DFT results

LDA on r2SCAN+rVV10 geometries run on 6-cation-layer rutile (P42/mnm) TiO₂(110) slab in vacuum, 2×1 cell, bare, 1 Zr_Ti per 38 Å² cell, dopants in the outermost cation layer (remark: not checked against measurements) finished: solution energy (taking up monoclinic ZrO2 and giving off rutile TiO2) = 0.636 eV per Zr, doping-induced change in the vacuum level difference (dopant-side surface minus opposite surface) = -0.32 eV